First-principles data

When C at the coincidence interface of Cu(111) with Ti-terminated TiN(111) (one solute atom per 0.66 nm², matched at 4:3 surface cells, rotated by 30°, TiN strained by -2.4% and -2.4%) is calculated with r²SCAN (remark: not checked against measurements; an idealized interface, with no sites tried inside the TiN; the conductor would break within itself first), the E_seg,FS (interstitial site in bulk Cu, solute on the TiN fracture surface, negative if favourable) is -2.51 eV. When O at the Σ3 (111)[1-10] symmetric tilt grain boundary in fcc Cu (one solute atom per 0.66 nm²) is calculated with r²SCAN (remark: not checked against measurements), the surface segregation energy from an interstitial site in bulk Cu, solute at its most stable site on either fracture surface (negative if bound) is -1.88 eV. When N at the coincidence interface of Cu(111) with two sheets of graphene (one solute atom per 0.66 nm², matched at 12:13 surface cells, rotated by 16.1°, graphene strained by -1.5% and -1.5%) is calculated with r2SCAN+rVV10 (remark: not checked against measurements; an idealized interface, with no sites tried inside the graphene), the free-surface segregation energy from an interstitial site in bulk Cu (negative if bound) (solute on the graphene fracture surface) is 2.63 eV. We ran r2SCAN+rVV10 on atomic nitrogen at the coherent boundary between (111)-oriented Cu and two-layer h-BN (one solute atom per 0.66 nm², matched at 1:1 surface cells, rotated by 0°, BN strained by 0.7% and 0.7%) (remark: not checked against measurements; an idealized interface, with no sites tried inside the BN; includes a transfer of charge that parted faces wouldn't have) and found that its E_seg,FS (interstitial site in bulk Cu, solute on the BN fracture surface, negative if favourable) is 2.79 eV. When H solute at the Cu(111)∥bcc-Ta(110) CSL interface (one solute atom per 0.78 nm², matched at 14:10 surface cells, rotated by 10.2°, Ta strained by 3.1% and -2.7%) is calculated with r²SCAN (remark: not checked against measurements; an idealized interface, with no sites tried inside the Ta; the conductor would break within itself first), the free surface segregation energy, bulk Cu interstitial site → Cu fracture surface (negative when surface-bound) is -0.75 eV. We ran r²SCAN on H at the coincidence interface of Cu(111) with Ti(0001) (one solute atom per 0.66 nm², matched at 4:3 surface cells, rotated by 30°, Ti strained by -0.6% and -0.6%) (remark: not checked against measurements; an idealized interface, with no sites tried inside the Ti; the conductor would break within itself first) and found that its free surface segregation energy, bulk Cu interstitial site → Cu fracture surface (negative when surface-bound) is -0.76 eV. When C at the coincidence interface of Cu(111) with Ta-terminated WC-type TaN(0001) (one solute atom per 0.66 nm², matched at 4:3 surface cells, rotated by 30°, TaN strained by -0.6% and -0.6%) is calculated with r²SCAN (remark: not checked against measurements; an idealized interface, with no sites tried inside the TaN; the two sides sheared, so it depends on the coverage; the host has moments that may be an artifact; the conductor would break within itself first), the free surface segregation energy, bulk Cu interstitial site → Cu fracture surface (negative when surface-bound) is -0.28 eV. When H at the Cu(111)/Ta2N(0001) coincidence interface (trigonal Ta2N, Ta-terminated) (one solute atom per 0.72 nm², matched at 13:9 surface cells, rotated by 13.9°, Ta2N strained by -1.2% and -1.2%) is calculated with r²SCAN (remark: not checked against measurements; an idealized interface, with no sites tried inside the Ta2N; the conductor would break within itself first), the free surface segregation energy, bulk Cu interstitial site → Cu fracture surface (negative when surface-bound) is -0.75 eV. When H at the coincidence interface of Cu(111) with Ru(0001) (one solute atom per 0.72 nm², matched at 13:12 surface cells, rotated by 16.1°, Ru strained by -2.7% and -2.7%) is calculated with r²SCAN (remark: not checked against measurements; an idealized interface, with no sites tried inside the Ru; the conductor would break within itself first), the free surface segregation energy, bulk Cu interstitial site → Cu fracture surface (negative when surface-bound) is -0.76 eV. When B at the coincidence interface of Cu(111) with β-Si3N4(0001) (one solute atom per 0.50 nm², matched at 9:1 surface cells, rotated by 0°, Si3N4 strained by -0.3% and -0.3%) is calculated with r²SCAN (remark: not checked against measurements; an idealized interface, with no sites tried inside the Si3N4; the fracture surfaces are metastable; may not be fully relaxed; the conductor would break within itself first), the free surface segregation energy, bulk Cu interstitial site → Cu fracture surface (negative when surface-bound) is -0.99 eV. When carbon at the coincidence-lattice interface between Cu(111) and the N-terminated (000-1) face of wurtzite-structure AlN (one solute atom per 0.72 nm², matched at 13:9 surface cells, rotated by 13.9°, AlN strained by -2.2% and -2.2%) is calculated with r²SCAN (remark: not checked against measurements; an idealized interface, with no sites tried inside the AlN; may not be fully relaxed; the conductor would break within itself first; the fracture surfaces are metastable), the free surface segregation energy, bulk Cu interstitial site → Cu fracture surface (negative when surface-bound) is -1.47 eV.